When the ligand-exchange pathway from WOF4 + SiCl(CH3)3 to WOClF3 + SiF(CH3)3 in the gas phase is calculated with ωB97X-D3(BJ), the d(W–Cl) of the new bond in the first product is 2.27 angstrom, the Mayer bond order of the new W-Cl bond in the first product is 1.13, the Hirshfeld charge of W in the first product is 0.92 e, the d(Si–F) of the new bond in the second product is 1.62 angstrom, the Mayer bond order of the new Si-F bond in the second product is 1.07 and the Si Hirshfeld charge (product 2) is 0.45 e.
We ran ωB97X-D3(BJ) on the precursor complex in the gas-phase ligand metathesis of WH3Cl3 with AlH3 giving WH4Cl2 and AlH2Cl (singlet) and found that its W–Cl distance (bond broken in the reaction) is 2.29 angstrom, its Mayer bond index of the W-Cl bond that the reaction cleaves is 1.12, its Al–H distance (bond broken in the reaction) is 1.73 angstrom, its Mayer bond index of the Al-H bond that the reaction cleaves is 0.39, its separation of the tungsten and hydrogen atoms between which the reaction forms a bond is 1.81 angstrom and its Mayer bond order (MBO) of the W–H bond created during the reaction is 0.53.